DFT results

crystal & symmetry & functional & result \\
\hline
CsNaAgAs & P2₁/m, #11 & r2SCAN+rVV10 shifted to the HSE06 gap & refractive index in the long-wavelength limit 2.67; optical permittivity ε_opt 7.15; index of refraction at 589 nm 3.20; double refraction at long wavelengths 0.534; birefringence at a wavelength of 589 nm 0.635; photon energy at which the direct absorption coefficient reaches 1 μm⁻¹ 1.69 eV \\
EuSnI₄ & C2/m, #12 & r2SCAN+rVV10 shifted to the HSE06 gap & refractive index in the long-wavelength limit 2.13; optical permittivity ε_opt 4.55; index of refraction at 589 nm 2.23; double refraction at long wavelengths 0.072; birefringence at a wavelength of 589 nm 0.098; photon energy at which the direct absorption coefficient reaches 1 μm⁻¹ 3.08 eV \\
CsBa₂PaS₅ & Immm, #71 & r2SCAN+rVV10 shifted to the HSE06 gap & refractive index in the long-wavelength limit 2.20; optical permittivity ε_opt 4.85; index of refraction at 589 nm 2.36; double refraction at long wavelengths 0.093; birefringence at a wavelength of 589 nm 0.104; photon energy at which the direct absorption coefficient reaches 1 μm⁻¹ 2.77 eV \\
C3H12N12O2 & P-1 & r2SCAN+rVV10 shifted to the HSE06 gap & refractive index in the long-wavelength limit 1.71; optical permittivity ε_opt 2.93; index of refraction at 589 nm 1.75; double refraction at long wavelengths 0.276; birefringence at a wavelength of 589 nm 0.320; constringence 25 \\
C₁₂H₂₄Cl₂N₄NiO₁₈Sr₂ & P-1, #2 & r2SCAN+U+rVV10 shifted to the HSE06 gap & refractive index in the long-wavelength limit 1.65; optical permittivity ε_opt 2.73; index of refraction at 589 nm 1.68; double refraction at long wavelengths 0.205; birefringence at a wavelength of 589 nm 0.228; constringence 31 \\
SrCm₂F₈ & C2/m, #12 & r2SCAN shifted to the HSE06 gap & refractive index in the long-wavelength limit 1.59; optical permittivity ε_opt 2.51; index of refraction at 589 nm 1.59; double refraction at long wavelengths 0.028; birefringence at a wavelength of 589 nm 0.029; constringence 94 \\
KHg(HF₂)F₄ & P-1, #2 & r2SCAN shifted to the HSE06 gap & refractive index in the long-wavelength limit 1.65; optical permittivity ε_opt 2.73; index of refraction at 589 nm 1.71; double refraction at long wavelengths 0.375; birefringence at a wavelength of 589 nm 0.444; photon energy at which the direct absorption coefficient reaches 1 μm⁻¹ 3.13 eV \\
KNaCuP2O7 & P21/c & r2SCAN shifted to the HSE06 gap & refractive index in the long-wavelength limit 1.56; optical permittivity ε_opt 2.45; index of refraction at 589 nm 1.58; double refraction at long wavelengths 0.066; birefringence at a wavelength of 589 nm 0.079; constringence 47 \\
Ba2GaMoO6 & I4/mmm & r2SCAN+U shifted to the HSE06 gap & refractive index in the long-wavelength limit 2.25; optical permittivity ε_opt 5.05; index of refraction at 589 nm 2.34; double refraction at long wavelengths 0.098; birefringence at a wavelength of 589 nm 0.113; photon energy at which the direct absorption coefficient reaches 1 μm⁻¹ 3.21 eV \\
AgGeH₂F₈ & P-1, #2 & r2SCAN+rVV10 shifted to the HSE06 gap & refractive index in the long-wavelength limit 1.52; optical permittivity ε_opt 2.32; index of refraction at 589 nm 1.55; double refraction at long wavelengths 0.187; birefringence at a wavelength of 589 nm 0.223; constringence 21 \\
KAuPSe₂S & C2/m, #12 & r2SCAN+rVV10 shifted to the HSE06 gap & refractive index in the long-wavelength limit 2.45; optical permittivity ε_opt 6.00; index of refraction at 589 nm 2.72; double refraction at long wavelengths 0.150; birefringence at a wavelength of 589 nm 0.465; photon energy at which the direct absorption coefficient reaches 1 μm⁻¹ 2.08 eV \\
ordered Rb₂K₀.₅Na₀.₅Bi & P-6m2, #187 & r2SCAN+rVV10 shifted to the HSE06 gap & refractive index in the long-wavelength limit 2.82; optical permittivity ε_opt 7.97; index of refraction at 589 nm 3.23; double refraction at long wavelengths 0.016; birefringence at a wavelength of 589 nm 0.306; photon energy at which the direct absorption coefficient reaches 1 μm⁻¹ 0.61 eV \\
Cs4Rb2BiAs & P-6m2 & r2SCAN shifted to the HSE06 gap+SOC & refractive index in the long-wavelength limit 2.82; optical permittivity ε_opt 7.98; index of refraction at 589 nm 2.07; double refraction at long wavelengths 0.103; birefringence at a wavelength of 589 nm 0.324; photon energy at which the direct absorption coefficient reaches 1 μm⁻¹ 0.58 eV \\
Cs3KZn2Sn2 & Pm & r2SCAN shifted to the HSE06 gap & refractive index in the long-wavelength limit 3.06; optical permittivity ε_opt 9.37; index of refraction at 589 nm 3.75; double refraction at long wavelengths 0.663; birefringence at a wavelength of 589 nm 1.237; photon energy at which the direct absorption coefficient reaches 1 μm⁻¹ 0.92 eV \\
La3YZr4O14 & R-3m & r2SCAN shifted to the HSE06 gap & refractive index in the long-wavelength limit 2.03; optical permittivity ε_opt 4.11; index of refraction at 589 nm 2.06; double refraction at long wavelengths 0.000; birefringence at a wavelength of 589 nm 0.000; constringence 40 \\
CsRbAgSb & Ama2, #40 & r2SCAN+rVV10 shifted to the HSE06 gap & refractive index in the long-wavelength limit 2.59; optical permittivity ε_opt 6.69; index of refraction at 589 nm 3.31; double refraction at long wavelengths 0.392; birefringence at a wavelength of 589 nm 0.872; photon energy at which the direct absorption coefficient reaches 1 μm⁻¹ 2.09 eV \\
K₂Cr₂USe₆ & C2/m, #12 & r2SCAN+rVV10 shifted to the HSE06 gap & refractive index in the long-wavelength limit 2.48; optical permittivity ε_opt 6.13; index of refraction at 589 nm 2.70; double refraction at long wavelengths 0.364; birefringence at a wavelength of 589 nm 0.652; photon energy at which the direct absorption coefficient reaches 1 μm⁻¹ 1.88 eV \\
C₁₈H₈Cl₄O₂ & C2/c, #15 & r2SCAN+rVV10 shifted to the HSE06 gap & refractive index in the long-wavelength limit 1.82; optical permittivity ε_opt 3.29; index of refraction at 589 nm 1.86; double refraction at long wavelengths 0.288; birefringence at a wavelength of 589 nm 0.325; constringence 23 \\
CsCaI2Cl & P4/mmm & r2SCAN shifted to the HSE06 gap+SOC & refractive index in the long-wavelength limit 1.79; optical permittivity ε_opt 3.20; index of refraction at 589 nm 1.83; double refraction at long wavelengths 0.047; birefringence at a wavelength of 589 nm 0.055; constringence 29 \\
Na₃Li₂NpO₆ & C2/m, #12 & r2SCAN shifted to the HSE06 gap & refractive index in the long-wavelength limit 1.93; optical permittivity ε_opt 3.72; index of refraction at 589 nm 1.99; double refraction at long wavelengths 0.046; birefringence at a wavelength of 589 nm 0.056; constringence 19 \\
Cs₂K₂ZnBi₂ & R-3m, #166 & r2SCAN+rVV10 shifted to the HSE06 gap & refractive index in the long-wavelength limit 2.50; optical permittivity ε_opt 6.23; index of refraction at 589 nm 3.35; double refraction at long wavelengths 0.520; birefringence at a wavelength of 589 nm 1.342; photon energy at which the direct absorption coefficient reaches 1 μm⁻¹ 1.75 eV \\
K₂PtC₂ & P-3m1, #164 & r2SCAN shifted to the HSE06 gap+SOC & refractive index in the long-wavelength limit 2.62; optical permittivity ε_opt 6.86; index of refraction at 589 nm 2.95; double refraction at long wavelengths 1.658; birefringence at a wavelength of 589 nm 2.315; photon energy at which the direct absorption coefficient reaches 1 μm⁻¹ 1.37 eV \\
BaMg₂(AsO₄)₂ & R-3, #148 & r2SCAN shifted to the HSE06 gap & refractive index in the long-wavelength limit 1.72; optical permittivity ε_opt 2.96; index of refraction at 589 nm 1.74; double refraction at long wavelengths 0.009; birefringence at a wavelength of 589 nm 0.010; constringence 58 \\
C₁₆H₁₉NO & P-1, #2 & r2SCAN+rVV10 shifted to the HSE06 gap & refractive index in the long-wavelength limit 1.77; optical permittivity ε_opt 3.15; index of refraction at 589 nm 1.84; double refraction at long wavelengths 0.328; birefringence at a wavelength of 589 nm 0.430; constringence 13 \\
C₂₄H₃₄Cl₄N₂O₄Ti & P-1, #2 & r2SCAN+rVV10 shifted to the HSE06 gap & refractive index in the long-wavelength limit 1.83; optical permittivity ε_opt 3.34; index of refraction at 589 nm 1.94; double refraction at long wavelengths 0.324; birefringence at a wavelength of 589 nm 0.424; constringence 6.4 \\
ordered Cs₀.₅Rb₀.₅Au & Amm2, #38 & r2SCAN shifted to the HSE06 gap & refractive index in the long-wavelength limit 3.08; optical permittivity ε_opt 9.49; index of refraction at 589 nm 2.79; double refraction at long wavelengths 1.062; birefringence at a wavelength of 589 nm 0.750; photon energy at which the direct absorption coefficient reaches 1 μm⁻¹ 0.38 eV \\
TlNdP₂S₇ & P2₁/c, #14 & r2SCAN+rVV10 shifted to the HSE06 gap & refractive index in the long-wavelength limit 2.40; optical permittivity ε_opt 5.76; index of refraction at 589 nm 2.52; double refraction at long wavelengths 0.061; birefringence at a wavelength of 589 nm 0.077; constringence 15 \\
Bi(HSeO₃)(SeO₃) & Cc, #9 & r2SCAN shifted to the HSE06 gap+SOC & refractive index in the long-wavelength limit 1.99; optical permittivity ε_opt 3.96; index of refraction at 589 nm 2.05; double refraction at long wavelengths 0.129; birefringence at a wavelength of 589 nm 0.145; constringence 24 \\
Ba₄HfS₆ & R-3c, #167 & r2SCAN+rVV10 shifted to the HSE06 gap & refractive index in the long-wavelength limit 2.32; optical permittivity ε_opt 5.37; index of refraction at 589 nm 2.46; double refraction at long wavelengths 0.030; birefringence at a wavelength of 589 nm 0.034; constringence 11 \\
Er₃CuGeS₇ & P6₃, #173 & r2SCAN shifted to the HSE06 gap & refractive index in the long-wavelength limit 2.60; optical permittivity ε_opt 6.76; index of refraction at 589 nm 2.75; double refraction at long wavelengths 0.037; birefringence at a wavelength of 589 nm 0.054; constringence 13 \\
NaPuVCl6 & P-31c & r2SCAN+U+rVV10 shifted to the HSE06 gap & refractive index in the long-wavelength limit 1.77; optical permittivity ε_opt 3.12; index of refraction at 589 nm 1.80; double refraction at long wavelengths 0.066; birefringence at a wavelength of 589 nm 0.086; constringence 22 \\
SmPuN₂Br & P2₁/m, #11 & r2SCAN shifted to the HSE06 gap & refractive index in the long-wavelength limit 2.57; optical permittivity ε_opt 6.60; index of refraction at 589 nm 2.55; double refraction at long wavelengths 0.590; birefringence at a wavelength of 589 nm 0.521; photon energy at which the direct absorption coefficient reaches 1 μm⁻¹ 1.81 eV \\